Computed values

niobium disilicide (P6222, No. 180), free-standing 0.58 nm diameter [10-10] nanowire, wire stoichiometry Nb5Si10, 15 atoms in the 1D unit cell | r2SCAN meta-GGA (remark: not checked against measurements; partly reconstructed from the ideal cut) | excess energy over the bulk crystal (0 K) 1.293 eV/atom | excess energy per nominal surface area (0 K) 2.05 J/m²
a-In-Ga-O (cation ratio In:Ga = 2:1), In atom (bonded to 5 O; to 6 O without the defect; 2.31 Å from the defect) at an O vacancy (charge +2; the missing O was bonded to 2 In and 1 Ga; nearest metals Ga at 2.0 Å, In at 2.3 Å, In at 2.5 Å, Ga at 2.7 Å and In at 3.0 Å) | LAK on r2SCAN geometries (remark: such values missed their lab check, which had only other elements; a learned potential made the glass; the sign means little, as η is near 1) | quadrupole coupling C_Q of ¹¹⁵In 193 MHz
C-type yttrium(III) oxide, O–Al complex (O_i–Al_Y), charge 0, on the Y site with 6 O at 2.25 to 2.33 Å, atom: O with 1 O at 1.49 Å, 1 Al at 1.92 Å and 2 Y at 2.46 to 2.61 Å, part of the defect | HSE06 ΔSCF on r2SCAN geometries (remark: such values missed their lab check) | core-level O 1s binding-energy shift (relative to the perfect crystal) 2.85 eV
zinc-blende CdTe (F-43m), As on Te's site next to As on Te's site, charge +2 | r2SCAN meta-GGA | Bader charge of Te (mean over 2 atoms 5.8 Å from the defect's centre) -0.58 e | Bader charge of Cd (one atom 5.9 Å from the defect's centre) 0.57 e | Bader charge of Te (one atom 6.4 Å from the defect's centre) -0.58 e
second transition state in the aqueous cleavage of the Ti-N bond of Ti(OOH)(OH)2-NHTi(OH)3 (a cluster model of titanium nitride in peroxide) by H2O2 (keeping its O-O bond), 3 further explicit waters, etchant at 1 mol/L, a path on which the metal first binds the new group; at this point: H transfer | ωB97M-V/SMD//B3LYP-D4 | Ti-N Wiberg bond order (bond to the leaving group) 0.61 | intrinsic atomic orbital charge on the central Ti 1.46 e | intrinsic atomic orbital charge on the leaving N -0.93 e
the reaction Al(C2H5)(hfac)* → Al(hfac)* + C2H5* on Al/Cu-terminated θ-CuAl2(101), hfac: hexafluoroacetylacetonate | rev-vdW-DF2 | Al-C distance in the transition state (breaking bond) 2.66 Å | magnitude of the transition state's imaginary frequency (rigid slab) 72 cm-1 | net Bader charge on the adsorbate in the transition state -1.19 e | zero-point correction to the forward barrier -0.04 eV
bare β-Ga2O3(010), N atom (in C2H6N; bonded to 2 C, and to 2 Ga of the surface) of reacted SiMe2(NMe2)2 (split into C4H12NSi (on Ga and O) and C2H6N (on Ga)), coverage 0.73 per nm² | HSE06 ΔSCF on r2SCAN+rVV10 geometries (remark: its lab check passed, but had no case like this; the surface is metastable, as it has a lower form; other products may be lower) | core-level N 1s binding energy (from the vacuum level of the adsorbate-free surface, calibrated to one measured line) 405.06 eV
BN, recoiling B atom, hexagonal BN structure, bonded to 3 N, 192-atom cell at 0 K, at r2SCAN+rVV10's lattice, kicked along [-0.54 -0.46 1 0.4], 43° from pointing at a bonded neighbour, on a line that passes 0.8 Å from the B atom 5.0 Å ahead | r2SCAN molecular dynamics (remark: not checked against measurements; from the kinematics of one head-on collision with a free atom) | minimum Xe ion energy to give the threshold recoil (for any lasting damage) 111 eV | minimum electron energy to give the threshold recoil (for any lasting damage) 135 keV
m-phase HfO2(001) on an amorphous SiO2 layer, Si atom (bonded to 3 O at 1.61 to 1.67 Å and 1 Si at 2.38 Å; 1.4 Å from the defect's centre; 0.9 Å into the amorphous SiO2 from the interface) at an O vacancy (charge 0; 1.9 Å into the amorphous SiO2 from the interface) in a stack | r2SCAN ΔSCF on HSE06 geometries (remark: atoms' shifts narrowly missed their lab check; one small model of the interface; the frozen core made Si's shifts 12% too large in test molecules) | core-level Si 2p binding-energy shift (relative to the mean line inside the amorphous SiO2 without the defect) -1.43 eV
Ga-substituted polar orthorhombic ZrO2 with Ga on 6.25% of cation sites and 1.56% of the O sites vacant to compensate it, uniform switching with polar-spacer interchange, (001) film, ε_biax = -2%, one quasirandom Zr30Ga2O63 cell | r2SCAN+rVV10 (remark: this method missed its lab check; probably an upper bound; real films switch at far lower fields) | intrinsic coercive field from the path's steepest slope (forward) 8.4 MV/cm | intrinsic coercive field from the path's steepest slope (backward) 4.8 MV/cm
GaN (wurtzite), Be content 12.5% and Hf content 12.5% of cation sites, no applied stress, one quasirandom Ga36Be6Hf6N48 supercell, lowest-energy route found for polarity inversion of 48 f.u., path unconstrained | HSE06 on r2SCAN+rVV10 geometries (remark: not checked against measurements) | switching barrier 81.2 meV per formula unit
Si0.5Ge0.5(100)-(2×1) slab whose dimer atoms each carry one Cl, surface Cl atom (bonded to Ge, and to Mg of the adsorbate; 0.2 Å below the adsorbate-free surface's top heavy atom) beside reacted MgCp2 (turned into C10H10ClMg (with Cl from the slab, on Cl and Si)), coverage 0.82 × 10¹⁴ cm⁻² | r2SCAN on r2SCAN+rVV10 geometries (remark: one random arrangement of the alloy; other products may be lower) | Bader charge of Cl (ground state) -0.60 e | Bader charge of Cl (with the core hole, counting its charge) 0.00 e
the reaction CNH* → NH* + C* on Al-terminated Ni2Al3(10-11) | rev-vdW-DF2 (remark: this method missed its lab check) | activation barrier from the adsorbed reactant 1.01 eV
rhodium aluminide (Pm-3m, No. 221), Nb on the Al site | optB86b-vdW on r2SCAN geometries (remark: not checked against measurements) | solution energy (against bulk Nb and bulk Al) 2.10 eV
a-Ga-Zn-O (cation ratio Ga:Zn = 2:1), O atom (neighbours Ga at 1.82 Å (which has 4 O), Zn at 1.92 Å (4 O), Zn at 1.94 Å (5 O); 2.74 Å from the defect) at interstitial H (charge -1; as H on metal; nearest metals Ga at 1.6 Å, Ga at 2.7 Å, Zn at 2.8 Å, Zn at 3.0 Å and Ga at 3.0 Å) | HSE06 on r2SCAN geometries (remark: such values missed their lab check; a learned potential made the glass; usually not the lowest form at this charge; includes a lasting rearrangement of the glass) | quadrupole coupling C_Q of ¹⁷O 4.03 MHz | field-gradient asymmetry η 0.53
SiC (P63mc), interstitial Na at the triple Shockley stacking fault (5,3) on (0001), 4H polytype, Zhdanov numbers counted towards the Si face, charge +1 | r2SCAN (VASP) (remark: not checked against measurements; uncertain by about 0.01 eV from the potential step across the fault) | segregation energy (on the lowest site near the fault's middle, negative if bound, from the side of the polar fault on which the guest's energy is lower) 0.190 eV